First-principles data

Crystal, Symmetry, Case, Theory, Result
scandium indium gallium oxide (ScIn2GaO6), "R3, No. 146", -, r²SCANh, calculated lowest direct bandgap 3.777 eV
SbVSe4, -, "nanosheet, +0.8% uniaxial strain in its plane, at right angles to a shortest lattice vector", LDA, density of states within about 0.2 eV of the Fermi energy 0.487 states/eV per atom; max. atomic spin moment ms 0.000 μ_B; strain energy 0.719 meV atom⁻¹; uniaxial stress (tension positive) 0.445 N/m